r²SCAN run on Ti₅Si₃C (space group P6₃/mcm, #193) finished: Ep,mid/Ep,max of the three principal plasma energies = 0.66, solar absorptance αs (flat surface) = 47 %, luminous transmittance in daylight (10 nm film) = 21 %, −Re(ε)/Im(ε) at a wavelength of 633 nm = 0.00, power reflection coefficient at 633 nm = 50 %, reflectance contrast between polarisations at 633 nm = 5 points